compound; space group; functional; mean electron mass [electron masses]
Ta3SbO10; Pm; GGA-PBEsol; 0.63
tetragonal HfAl2BaO6; I-42m; r2SCAN meta-GGA; 1.61